Computed values

## InGaZnO4 with an amorphous structure, Ga atom (bonded to 4 O; 3.63 Å from the defect) at interstitial H (charge -1; as H on metal; nearest metals Zn at 1.7 Å, Ga at 1.7 Å, Ga at 3.1 Å, In at 3.4 Å and In at 3.4 Å)
r2SCAN results
remark: not checked against measurements; a learned potential made the glass; usually not the lowest form at this charge; includes a lasting rearrangement of the glass; without the cell's charged background, about 0.2 eV higher per unit of positive charge; with the core hole its sign may differ
Ga 1s XPS binding energy shift (initial-state approximation) referenced to the mean of all Ga sites in the defect-free film: 0.22 eV
initial-state Ga 1s core-level shift (CLS) from the same atom's binding energy in the pristine structure: 0.02 eV

## product complex of the gas-phase protolysis Ir(C2H4)2Cp + CH3OH → Ir(C2H4)2(CH3O) + CpH, total electron spin 0
PW6B95-D3(BJ)//ωB97X-D3(BJ) results
remark: not checked against measurements
H − H(separated reactants) at 298 K: 93.2 kJ mol⁻¹

## Nb(110) with 3.3 Cl/nm² on the terrace, etch step *NbCl2 + *Cl → NbCl3(g) (the Nb is an adatom, and takes Cl from the terrace), A = 1.23 nm² per surface cell
RPBE//r2SCAN+rVV10 results
remark: not checked against measurements
activation barrier: 0.43 eV
reverse barrier from the adsorbed products: 0.07 eV

## bare GaAs(110), O atom (bonded to H and C) of intact adsorbed acetic acid, coverage 0.74 per nm²
PBEsol ΔSCF on r2SCAN+rVV10 geometries results
remark: not checked against measurements; less sure, as electrons probably drifted into a level that the hole pulls down
change in oxygen 1s binding energy from that of oxygen bonded to hydrogen and carbon in AcOH vapor: -1.27 eV

## hydroxylated ZrO2(-111) in the monoclinic phase, with 4.5 bridging OH/nm², reaction O-H* + RuCpEt(CO)2 → O-RuEt(CO)2* + CpH (RuCpEt(CO)2 = dicarbonyl(cyclopentadienyl)(ethyl)ruthenium), 1.33 nm² supercell, gas pressure 10 Pa
transition-state theory on ωB97M-V//r2SCAN+rVV10 results
remark: r2SCAN+rVV10 missed its lab check on sticking probabilities
Arrhenius activation energy of the surface reaction starting from the adsorbed state at 250 °C: 1.64 eV
log k (base 10, k in s⁻¹) for the surface reaction from the adsorbed state at 250 °C: -2.3
log10 of the rate constant of the reverse reaction in s⁻¹ at 250 °C: 11.2
log10 of the fraction of impinging molecules that react at 250 °C: -15.5

## amorphous In-Ga-Zn-O (In:Ga:Zn = 5:1:3), hydroxyl's H at interstitial H (charge +1)
LAK on r2SCAN geometries results
remark: such values missed their lab check, which had only other elements; a learned potential made the glass; some sites aren't minima in HSE06; some sites include a lasting rearrangement of the glass
absolute ²H quadrupole coupling constant C_Q, averaged over 16 sites: 0.226 MHz
minimum magnitude of the ²H quadrupolar coupling constant C_Q over 16 sites: 0.178 MHz
max. absolute ²H QCC (C_Q, 16 sites): 0.302 MHz
²H NQCC (C_Q) magnitude scatter (1σ, N = 16 sites): 0.049 MHz
unsigned quadrupolar coupling C_Q of the ²H nucleus, average of the 6 sites where its oxygen atom has bonds to 2 In and 1 Zn: 0.245 MHz
size of the quadrupole coupling C_Q of ²H (mean over the 5 sites where its O is bonded to 3 In): 0.218 MHz

## free pair of neutral palladium and cadmium atoms, lowest-lying state found, measured from the free-atom dissociation limit
scalar-relativistic ωB97M-V results
remark: not checked against measurements
pair interaction energy at an interatomic distance of 2.4 Å: -0.666 eV

## reaction of adsorbed Al(CH3)3Cl with adsorbed MoOCl2 to form adsorbed Al(CH3)2Cl and MoO(CH3)Cl2 on Mo(110)
harmonic transition-state theory on RPBE//rev-vdW-DF2 results
remark: a pose with a barely broken bond is lower; close to its periodic image, so may depend on the cell's size; a lower path, on which other bonds change too, may exist; only an estimate, as no saddle converged
log10 k_fwd (s⁻¹ per site, unit coverages) at 200 °C: -0.1
log10 k_fwd (s⁻¹ per site, unit coverages) at 300 °C: 1.8
log10 k_fwd (s⁻¹ per site, unit coverages) at 400 °C: 3.1

## splitting of adsorbed CH3CH into adsorbed CH3C and one hydrogen adatom on the silicon-terminated (210) face of TiSi (axis lengths b < c < a)
r2SCAN+rVV10//rev-vdW-DF2 results
remark: the same calculation in rev-vdW-DF2 missed its lab check
forward activation barrier from the adsorbed reactant: 0.99 eV

## atomic chlorine on the bare Pt(111) surface, 0.94/nm² coverage
r2SCAN+rVV10 results
remark: the program warned about an electronic state
Q_Bader(adsorbate), net: -0.31 e
Φ(with adsorbate) − Φ(without adsorbate): -0.15 eV
absolute Hirshfeld spin moment of the adsorbate: 0.00 μB

## V_O with added N near the a-Al2O3/a-InGaZnO4 interface, a-Al2O3 side of interface 1, d = 0.6 Å
HSE06 results
remark: one site in one model
net spin polarization N↑ − N↓ in charge state +3: 0.00 μB
shortest bond length of the N atom, to O, charge state +3: 1.207 Å
IAO atomic charge of N for the defect in charge state +3: -0.05 e

## the reaction acac* → CH3C(CH)O* + CH3CO* on Ni/Si-terminated NiSi(111), acac: acetylacetonate
harmonic transition-state theory on RPBE//rev-vdW-DF2 results
remark: the barrier may be too low, as DFT didn't follow the whole path
decadic logarithm of the forward rate coefficient in s⁻¹ at 200 °C: 7.2
decadic logarithm of the forward rate coefficient in s⁻¹ at 300 °C: 8.3
decadic logarithm of the forward rate coefficient in s⁻¹ at 400 °C: 9.0
log₁₀(k_−1/s⁻¹), reverse step, per site with θ = 1 for each reacting adsorbate, T = 300 °C: 1.4